Simulation summary

CoMoSi (Pnma), (001)-oriented surface, d_slab = 10.4 Å; revPBE; work function: 4.29 eV
SnGeSi2O8 (C2); r2SCAN; calculated widest gap near the Fermi level: 3.897 eV; calculated gap between filled and empty levels: 3.897 eV
AlInO3 (Cc), (010)-oriented surface, d_slab = 12.1 Å; PBE (remark: doubtful: it includes the strain energy of another functional's geometry); surface energy: 1.18 J/m2
TlGaSe2 (I4/mcm), (100) surface, 11.7 Å film; PBE; ionization energy: 5.44 eV
Ga3B3AsSb5 (Cm); r2SCAN; calculated band gap: 0.23 eV
CdPtHf4, (100) slab, t_film ≈ 12 Å, surface ∥ parent {001}_tet, Ta replacing the outermost Hf; PW91; work function: 4.01 eV
SnZnTe3 (R3m); MACE-MPA-0 (machine-learned potential); energy of formation: -0.18 eV/atom
RuNiGeSi (P21); r2SCAN; lattice constant a: 4.645 Å; lattice constant b: 4.646 Å; lattice constant c: 4.710 Å; density: 8.511 g/cm³; mean distance to the nearest neighbour: 2.396 Å; β of the conventional cell: 90.44 °
CaF2-type cobalt disilicide, (110)-oriented surface, d_slab = 9.5 Å; PBEsol; density of states within about 0.2 eV of the Fermi level: 0.553 states/eV per atom
manganese silicon nitride (MnSiN2) (Pna21), Ga-on-Si substitution (GaSi), substitution level 1/8; PBEsol; substitution energy: 2.38 eV
Ga2Te2ClI (P2/m); PET-MAD-S 1.6+D3(BJ) (machine-learned potential) (remark: without LO-TO splitting); top optical phonon: 368 cm-1
zinc-blende cadmium selenide; PBE; shear modulus (Hill average): 14.93 GPa; Young's modulus (Hill average): 40.35 GPa; elastic constant C11: 56.77 GPa; elastic constant C12: 39.42 GPa; elastic constant C44: 21.47 GPa; Poisson's ratio (Hill average): 0.351; vs lab value: CdSe (F-43m): Young's modulus = 53 GPa (film, on GaSb (211)B substrate, nanoindentation); CdSe (P63mc): shear modulus = 15.3 GPa, Poisson's ratio = 0.37
tetragonal tungsten disilicide, (100)-oriented surface, d_slab = 9.7 Å; MACE-MPA-0 (machine-learned potential); surface energy: 2.79 J/m2
ScLa3Ge3 (P-6m2), (11-20)-oriented surface, d_slab = 4.7 Å; vdW-DF2; density of states within about 0.2 eV of the Fermi level: 0.728 states/eV per atom
WSSe (P-3m1), atomically thin sheet, 1-layer slab; LDA (remark: doubtful); ionization energy: 5.74 eV
ZrHfSi2O8 (I-4m2); HSE03; calculated widest gap near the Fermi level: 6.343 eV; calculated gap between filled and empty levels: 6.343 eV